DFT results

cubic Zr$_{4}$Ir$_{7}$Ge$_{6}$ (Im-3m, no. 229) was studied in r²SCAN, where its C11 equals 338 GPa, its C12 equals 152 GPa and its C44 equals 116 GPa.